Calculated properties

crystal, case, theory, VBM depth below vacuum [eV]
rubidium tetrahydridoborate, "(001)-oriented film, thickness ≈ 10 Å, indices referred to the ordered cell, Cl substituted for the outermost H", r²SCAN, 4.01